In3VO6 (12-32) surface (space group R-3) by r2SCAN+U → surface energy per unit area 1.21 J m-2
Sr2Ni9Sb (101) surface (space group Cmmm) by DFT (r2SCAN) → surface energy per unit area 1.39 J m-2
TmBiTe3 (0001) surface (space group R-3m) by r2SCAN+U+rVV10 → surface energy per unit area 0.14 J m-2
AlGe (110) surface (space group P21/c) by DFT (r2SCAN) → surface energy per unit area 0.63 J m-2
Ta5Ge3 (space group I4/mcm), (112) surface by DFT (r2SCAN) → surface energy per unit area 2.11 J m-2
ScAgIn (space group P-62m), (11-21) surface by DFT (r2SCAN) → surface energy per unit area 1.15 J m-2
Ni3Cu4Zn (space group C2/m), (101) surface by DFT (r2SCAN) → surface energy per unit area 1.74 J m-2
cadmium indium selenide (CdIn2Se4) (space group I-42m), (001) surface by DFT (r2SCAN) → surface energy per unit area 0.43 J m-2
hafnium oxysulfide (HfOS) (space group P213), (111) surface by DFT (r2SCAN) → surface energy per unit area 0.90 J m-2
HgZn3S4 (010) surface (space group Pmn21) by r2SCAN+rVV10 → surface energy per unit area 0.51 J m-2
Mn8Si (001) surface (space group Fmm2) by DFT (r2SCAN) → surface energy per unit area 1.67 J m-2
Zr5Hg3 (space group P4/mmm), (001) surface by DFT (r2SCAN) → surface energy per unit area 1.39 J m-2
Pd5AuTe (space group P4/mmm), (101) surface by DFT (r2SCAN) → surface energy per unit area 1.16 J m-2
MgZrIn (113) surface (space group Amm2) by DFT (r2SCAN) → surface energy per unit area 1.29 J m-2
Mg2Zn7 (space group R-3m), (10-11) surface by DFT (r2SCAN) (remark: perhaps lowered by a distortion) → surface energy per unit area 0.92 J m-2
CsCl-type nickel beryllide (110) surface, no spin by DFT (r2SCAN) → surface energy per unit area 2.52 J m-2
Gd2Ni2O5 (201) surface (space group P4/mmm) by r2SCAN+U (remark: perhaps lowered by a distortion) → surface energy per unit area 0.69 J m-2
Co3Ga2 (10-11) surface (space group R-3m) by DFT (r2SCAN) → surface energy per unit area 1.57 J m-2
CaRhGe3 (101) surface (space group I4mm) by DFT (r2SCAN) → surface energy per unit area 0.97 J m-2
MgCu2 (10-10) surface (space group P63/mmc) by DFT (r2SCAN) → surface energy per unit area 1.30 J m-2
CsCl-type MgRh (310) surface (space group Pm-3m) by DFT (r2SCAN) → surface energy per unit area 1.84 J m-2
Zr3As (space group P42/n), (110) surface by r2SCAN+rVV10 → surface energy per unit area 1.90 J m-2
silicon oxide phosphate (Si5O(PO4)6) (space group R-3), (10-14) surface by DFT (r2SCAN) (remark: perhaps lowered by a distortion) → surface energy per unit area 1.51 J m-2
Mg4Mn5Te3O18 (space group P-1), (010) surface by r2SCAN+U → surface energy per unit area 1.10 J m-2